DFT results

formula, symmetry, case, method, remark, result
"Mo(NtBu)2(NMe2)2 adsorbed on Si(100)-(2×1), with one H on each dimer atom", -, "coverage 0.42 × 10¹⁴ cm⁻², molecular state", r2SCAN+rVV10, -, net QTAIM charge of the adsorbate -0.01 e; change in vacuum level on adsorption -0.09 eV
SiI3N(CH3)2 adsorbed on Si-terminated TiSi(210) (axes b < c < a), -, -, detailed balance with unit sticking on optB88-vdW//rev-vdW-DF2, the same calculation in rev-vdW-DF2 missed its lab check on binding energies, log10 k_des (s⁻¹) at 200 °C 3.2; log10 k_des (s⁻¹) at 300 °C 5.8; log10 k_des (s⁻¹) at 400 °C 7.6
titanium(IV) carbide, #225, "Au diffusion by exchange with a vacancy, C sublattice, paired with V_C, rich limits at the elemental references or the onset of spontaneous vacancy formation, other compounds not considered", optB86b-vdW on r2SCAN geometries, the same calculation in r2SCAN missed its lab check; diffusion in real samples may be far faster, diffusion activation energy at the equilibrium vacancy concentration under Ti-rich conditions 3.01 eV; diffusion activation energy at the equilibrium vacancy concentration under C-rich conditions 3.87 eV
amorphous oxide with a metal composition of In:Ga:Zn = 4:2:3, -, "O atom (neighbours In at 2.08 Å (which has 5 O), In at 2.09 Å (5 O), In at 2.11 Å (4 O); 2.45 Å from the defect) at interstitial H (charge -1; as H on metal; nearest metals In at 1.8 Å, In at 2.2 Å, Zn at 2.4 Å, In at 2.5 Å and In at 3.1 Å)", r²SCAN, such values missed their lab check; a learned potential made the glass; usually not the lowest form at this charge, ¹⁷O quadrupolar coupling constant C_Q 5.67 MHz; electric field gradient asymmetry parameter 0.23
NH₃* + F* → NH₂* + HF* on Mo(321), -, -, optB88-vdW//rev-vdW-DF2, not checked against measurements, energy of reaction with all species adsorbed separately 0.89 eV
gas-phase ion-pair formation e⁻ + allyl → C2H3⁺ + CH2⁻ + e⁻, -, parent molecule: allyl radical, PBE0-D3(BJ)//ωB97X-D3(BJ), not checked against measurements, 0 K thermochemical limit for the reaction 13.49 eV
gaseous RhOCl2, -, name: dichlorooxorhodium, B2GP-PLYP-D3(BJ)//ωB97X-D3(BJ), not checked against measurements, vertical ionization potential 10.53 eV; adiabatic electron affinity (AEA) 3.35 eV
bare Ru(0001), -, "reaction [C4H7O]* + Hf(MeCp)2Me(OMe) → Me* + [C4H7O]Hf(MeCp)2(OMe)* (Hf(MeCp)2Me(OMe) = methoxo(methyl)bis(methylcyclopentadienyl)hafnium) at a full inhibitor layer of butanal (bound by butanal → C4H7O* + ½ H2; 3.8 per nm²), less one molecule per cell,, 1.57 nm² cell, gas at 10 Pa", transition-state theory on r2SCAN+rVV10, not checked against measurements; an unconfirmed saddle; with estimated vibrations, "Arrhenius activation energy of the reaction from the adsorbed state at 250 °C 0.67 eV; log₁₀ of the Arrhenius prefactor for the surface reaction starting from the adsorbed state, in s⁻¹, at 250 °C 10.5; base-10 logarithm of the unimolecular rate constant from the adsorbed state in s⁻¹ at 250 °C 4.1; log10 of the reverse rate constant in s⁻¹ at 250 °C 0.5; log10 of the forward rate per site in s⁻¹ at 250 °C, ignoring the reverse reaction -0.2"
addition RuOF₄(g) + BH₃(g) → RuH(BH₂O)F₄(g), -, -, r2SCAN-D4//ωB97X-D3(BJ) (ωB97X-V for some structures), "not checked against measurements; spin-contaminated; a species has a lower, rearranged form", enthalpy of reaction at 298 K -159.0 kJ mol⁻¹
coincidence interface of CoAl(110) with Si-terminated 3C-SiC(111), -, "8:11 lattice match, 12.4° rotation, strains of 3.1% and -3.3% in SiC", r2SCAN+rVV10, not checked against measurements; an idealized interface; the interface was relaxed in a higher electronic state; its electronic or magnetic state is unsure, "W_sep, cleavage plane in CoAl behind its interfacial layer 4.40 J m-2"
gaseous Si(OEt)4, -, name: tetraethoxysilane (TEOS), binary-encounter-Bethe (BEB) theory on Hartree-Fock orbitals with an ωB97M-V threshold, not checked against measurements, total ionization cross section at an incident electron energy of 100 eV 28.8 Å²; total ionization cross section at an incident electron energy of 200 eV 23.7 Å²; total ionization cross section at an incident electron energy of 500 eV 14.2 Å²; total ionization cross section at an incident electron energy of 1000 eV 8.70 Å²
dissociation of an isolated InCl(OH)₂ molecule into In(OH)₂ and Cl⁻ upon capture of a free electron, -, -, CCSD(T)//ωB97X-D3(BJ), not checked against measurements, 0 K thermochemical limit for the reaction 0.26 eV